According to HSE06 hybrid DFT, a (001) slab of claudetite II (arsenious oxide) [P21/c, no. 14] (AsO termination above AsO and O, from the bulk band edges) has an E_vac − E_VBM of 6.52 eV. At the r2SCAN meta-GGA level, the (011) surface of SrIrIn6 [Pmma] (ending in In over In and SrIn2) shows a surface relaxation Δz of the outer In atoms (relative to the slab center, outward positive) of 0.00 Å. At the r2SCAN+U level, a (11-20) slab of hexagonal perovskite rubidium nickel trichloride (Cl termination above RbNiCl) shows a site-projected magnetic moment of the outermost Ni atoms of 1.67 μB. At the r2SCAN meta-GGA level, a (111) slab of Cs2NaInF6 [Fm-3m, no. 225] (a half-occupied layer of Na termination above CsF3, from the bulk band edges) shows an E_vac − E_VBM of 7.04 eV. According to DD-RSH-CAM, Zr on Y's site in SrY2S4 [Pnma] (site 4c at 0.08 0.25 0.9) (remark: further charges may be stable) has a trap level Et − Ev (+1/0) of 2.79 eV and a trap depth Ec − Et (+1/0) of 0.48 eV. At the r2SCAN+U level, the (001) surface of Ca2GaMoO6 [P21/c] (ending in 2 O over GaMo, from the bulk band edges) shows an electron affinity χ of 3.98 eV. According to r2SCAN with HSE06 band edges, the O self-interstitial in trilithium niobate (Li3NbO4) [I-43m, no. 217] (defect formation energy minimized over growth conditions) has a defect formation energy at the valence band maximum (q = +2) of 0.45 eV, a defect formation energy at the valence band maximum (q = +1) of 1.30 eV, a defect formation energy at the valence band maximum (q = 0) of 2.53 eV and a defect formation energy at the valence band maximum (q = -2) of 9.56 eV. At the r2SCAN meta-GGA level, a (100) slab of CoNi3Si4 [P21/m, no. 11] (a half-occupied layer of Si termination above Si and CoNi) shows an E_vac − EF of 4.70 eV. At the r2SCAN with HSE06 band edges level, a Cl-on-O substitution in thortveitite-type scandium digermanate [C2/m, no. 12] (Wyckoff position 2c at (0, 0, 0.5), growth conditions giving the defect its lowest formation energy) (remark: further charges may be stable; The perfect crystal gains by a distortion that a defect or a carrier set off in another calculation, so it is probably unstable at 0 K, and these numbers are for the undistorted form) shows a formation energy for EF in the middle of the band gap of 0.86 eV. At the r2SCAN with HSE06 band edges level, Sn vacancy in RhSnS [P21/c] (in the growth that favours it most) shows a defect formation energy at the valence band maximum (q = +2) of 2.96 eV, a defect formation energy at the valence band maximum (q = +1) of 2.81 eV, a defect formation energy at the valence band maximum (q = 0) of 2.57 eV, a defect formation energy at the valence band maximum (q = -1) of 2.79 eV, a defect formation energy at the valence band maximum (q = -2) of 3.36 eV and a defect formation energy at the valence band maximum (q = -3) of 4.04 eV. At the r2SCAN+rVV10 level, CrSb2S6 [C2/m] shows a ΔEf of -0.43 eV atom⁻¹. According to r2SCAN+rVV10, the (001) surface of Ba4Ga4SnSe12 [P-421c] (ending in 2 Se over 2 Se) has a surface relaxation Δz of the outer Se atoms (relative to the slab center, outward positive) of -0.02 Å. At the r2SCAN meta-GGA level, a (100) slab of B2 YbZn (Yb termination above Zn and, on the other side, Zn termination above Yb) shows an average surface energy of 1.18 J/m^2 and an average tensile surface stress (τ11 + τ22)/2 of 0.6 N/m. At the PBE0 level, a W-on-Hf substitution in ordered Hf0.5Zr0.5O2 [Pc, no. 7] (chemically ordered alloy) (remark: some electrons of W_Hf(-4) may be the host's own; some electrons of W_Hf(-6) may be the host's own; W_Hf(-6) may not be converged; the host may rearrange around W_Hf(-6)) shows a trap level Et − Ev (−4/−6) of 5.96 eV. According to r2SCAN+U, a (0001) slab of NiSb3(PO4)6 [R3, no. 146] (Sb termination above 3 O and, on the other side, Ni termination above 3 O) has an average surface energy of 1.14 J/m^2, an occupied surface-state energy relative to the VBM of 0.63 eV and an average tensile surface stress (τ11 + τ22)/2 of -0.1 N/m. According to r2SCAN meta-GGA, the (101) surface of MnGaAl [P42/mmc] (ending in half a plane of Ga over Mn) has a γ_surf of 1.69 J/m^2. According to r2SCAN with HSE06 band edges, V on Mg's site in MgGa2SiN4 [I-42m] has a trap level Et − Ev (+3/+2) of 0.36 eV, a trap depth Ec − Et (+3/+2) of 3.83 eV, a trap level Et − Ev (+2/+1) of 1.46 eV, a trap depth Ec − Et (+2/+1) of 2.74 eV, a trap level Et − Ev (+1/0) of 3.35 eV and a trap depth Ec − Et (+1/0) of 0.84 eV. According to HSE06 hybrid DFT, a random alloy of Zn0.875Mg0.125GeP2 [I-42d] has a calculated band gap with SOC of 1.92 eV, a calculated direct band gap of 2.05 eV and a calculated band-gap bowing of -0.02 eV. According to r2SCAN meta-GGA, interstitial Ru diffusion in corundum aluminum(III) oxide (1+ charge state, unpaired electrons: 1) (remark: this method missed its lab check) has a barrier height for (0 0 1) in-plane migration of 2.81 eV. At the r2SCAN meta-GGA level, the neutral Sr vacancy in Sr2Zn2As3 [C2/m, no. 12] (under Sr-rich conditions, 4i site with fractional coordinates 0.23, 0, 0.84) shows a formation energy without structural relaxation of 3.47 eV and a net moment change of 0.0 μB. According to r2SCAN with HSE06 band edges, N on O's site in 2H-CuAlO2 [P63/mmc] (in the growth that favours it most) (remark: further charges may be stable) has a formation energy for EF in the middle of the band gap of 3.24 eV. According to r2SCAN+rVV10, the (10-10) surface of Ba4Cr2US9 [P321] (ending in S over half a plane of S and Ba) has an occupied surface-state energy relative to the VBM of 0.16 eV and a mean in-plane tensile surface stress of 0.1 N/m. According to r2SCAN meta-GGA, a pair made of substitutional S and substitutional Sb in c-elemental silicon has a pairing energy (positive if bound) for (S(Si)–Sb(Si))^{+1} formed from S(Si)^{0} + Sb(Si)^{+1} of 0.86 eV. According to r2SCAN meta-GGA, an interstitial H atom in zinc telluride (ZnTe) [F-43m, no. 216] has a trap level Et − Ev (+1/−1) of 0.82 eV. According to r2SCAN meta-GGA, a (100) slab of PaPt5 [F-43m, no. 216] (a half-occupied layer of Pt termination above 2 Pt) has a mean in-plane tensile surface stress of 1.2 N/m. At the HSE06 hybrid DFT level, an interstitial H atom in ordered Mg0.75Cd0.25Te [P-43m, no. 215] shows a trap level Et − Ev (+1/−1) of 1.42 eV and a trap depth Ec − Et (+1/−1) of 1.34 eV. According to r2SCAN meta-GGA, the (10-10) surface of LaRhSn [P-62m] (ending in La over Rh) has a mean in-plane tensile surface stress of 1.0 N/m. At the r2SCAN+rVV10 level, C13H12Cl2N4OPb [P-1, no. 2] shows a monolayer ionization energy of 5.54 eV, a single-layer electron affinity of 3.28 eV, a layer thickness d (between outermost atomic centres) of 10.50 Å, an interlayer spacing in the crystal of 7.85 Å and a closest interlayer contact distance of 2.27 Å. According to r2SCAN+rVV10, the neutral Cd vacancy in ordered Cd0.5Zn0.5Se [R3m, no. 160] (cadmium-rich environment) has a formation energy E_f of 3.26 eV. According to HSE06 hybrid DFT, a random alloy of Bi1.5Sb0.5MgO6 [P42/mnm] has a calculated band-gap bowing of 1.25 eV. According to DD-RSH-CAM, the S vacancy in ordered Cd0.5Zn0.5S [Pmc21, no. 26] (Wyckoff position 2a (0, 0.18, 0.39)) (remark: further charges may be stable) has a trap level Et − Ev (+2/0) of 1.74 eV and a trap depth Ec − Et (+2/0) of 1.52 eV. At the r2SCAN meta-GGA level, a (112) slab of Ti2Ni2GaSb [I-42d, no. 122] (GaSb termination above 2 Ni, from the bulk band edges) shows an electron affinity χ of 4.40 eV.